First-principles data

DFT-r2SCAN run on CdI2-type VCl2 [P-3m1, trigonal] finished: density = 3.00 g/cm³, energy above competing phases = -193 meV/atom, cohesive energy = 4.14 eV/atom [experiment: density 3.09 g/cm³ (hexagonal), cohesive energy 3.98 eV per atom (heats of formation)]
DFT-r2SCAN run on YbAuIn [P-62m] finished: density = 11.66 g/cm³, energy above competing phases = -43 meV/atom, cohesive energy = 3.42 eV/atom, states at Fermi level = 0.95 per eV per atom
r2SCAN+rVV10 run on Rb2MgHfS4 [I-42m] finished: density = 3.92 g/cm³, energy above competing phases = 99 meV/atom, cohesive energy = 4.44 eV/atom
DFT-r2SCAN run on Li2Mn3O2Se2 [P2_1/m, monoclinic] finished: density = 4.59 g/cm³, cohesive energy = 4.09 eV/atom
DFT-PBE run on As [I-43d, cubic] finished: density = 6.34 g/cm³, energy above competing phases = 365 meV/atom, cohesive energy = 2.60 eV/atom, states at Fermi level = 0.38 per eV per atom [experiment: As (R-3m): cohesive energy 301.8 kJ/mol (enthalpy of atomisation); As (grey α, R-3m): density 5.778 g/cm³ (298 K)]
r2SCAN+rVV10 run on HgSc2Se4 [P-1, triclinic] finished: density = 5.71 g/cm³, energy above competing phases = 45 meV/atom, cohesive energy = 4.29 eV/atom
DFT-PBE run on WFe2B2 [Pmc2_1, orthorhombic] finished: density = 10.95 g/cm³, energy above competing phases = 53 meV/atom, cohesive energy = 6.48 eV/atom, states at Fermi level = 0.69 per eV per atom
DFT-r2SCAN run on β-NiO(OH) finished: density = 4.59 g/cm³, energy above competing phases = 12 meV/atom, cohesive energy = 4.22 eV/atom [experiment: NiO(OH) (β): density 4.68 g/cm³]
DFT-r2SCAN run on Ti2VB6 [P6/mmm, hexagonal] finished: density = 4.73 g/cm³, energy above competing phases = 4 meV/atom, cohesive energy = 6.68 eV/atom, states at Fermi level = 0.29 per eV per atom
r2SCAN+rVV10 run on chalcopyrite CuGaS2 finished: density = 4.46 g/cm³, energy above competing phases = -67 meV/atom, cohesive energy = 4.04 eV/atom [experiment: density 4.45 g/cm³ (single crystal)]
r2SCAN+U+rVV10 run on Co2(TeO3)Cl2 [P2_1/m, monoclinic] finished: density = 4.59 g/cm³
r2SCAN+U run on Ac2CoMnO6 [C2/m] finished: density = 8.96 g/cm³, energy above competing phases = -66 meV/atom
DFT-PBE run on Ti2ON [R-3m, rhombohedral] finished: density = 5.31 g/cm³, cohesive energy = 6.85 eV/atom, states at Fermi level = 0.44 per eV per atom
DFT-r2SCAN run on Ta2VIr3 [P6_3/mmc, hexagonal] finished: density = 17.69 g/cm³, energy above competing phases = 97 meV/atom, cohesive energy = 7.55 eV/atom, states at Fermi level = 0.88 per eV per atom
DFT-r2SCAN run on VW2P [I-42m, tetragonal] finished: density = 13.35 g/cm³, energy above competing phases = 76 meV/atom, cohesive energy = 6.38 eV/atom, states at Fermi level = 0.52 per eV per atom
DFT-r2SCAN run on NbVW2 [Fm-3m] finished: density = 13.59 g/cm³, cohesive energy = 6.77 eV/atom, states at Fermi level = 0.71 per eV per atom
r2SCAN+rVV10 run on rorisite (CaClF) finished: density = 3.11 g/cm³, energy above competing phases = -44 meV/atom, cohesive energy = 5.07 eV/atom
DFT-PBE run on NaY2F7 [Cmc21] finished: density = 3.98 g/cm³, energy above competing phases = 76 meV/atom, cohesive energy = 5.54 eV/atom
DFT-r2SCAN run on BaMg2F6 [P4/mmm, tetragonal] finished: density = 3.84 g/cm³, cohesive energy = 5.11 eV/atom
r2SCAN+U run on LiFe2VO6 [R3, rhombohedral] finished: density = 4.42 g/cm³, energy above competing phases = 59 meV/atom
DFT-PBE run on Ca2Rh5B2 [Pbam] finished: density = 7.20 g/cm³, energy above competing phases = 121 meV/atom, cohesive energy = 5.42 eV/atom, states at Fermi level = 0.76 per eV per atom
DFT-PBEsol run on Mn5PtGa2O12 [C2/m, monoclinic] finished: density = 6.89 g/cm³, states at Fermi level = 0.27 per eV per atom
DFT-r2SCAN run on Ce2AlSi3 [Imm2] finished: density = 5.07 g/cm³, energy above competing phases = 7 meV/atom, cohesive energy = 4.94 eV/atom, states at Fermi level = 0.56 per eV per atom
DFT-r2SCAN run on LaAgAs [P4/nmm, tetragonal] finished: density = 7.05 g/cm³, energy above competing phases = 108 meV/atom, cohesive energy = 4.34 eV/atom, states at Fermi level = 0.42 per eV per atom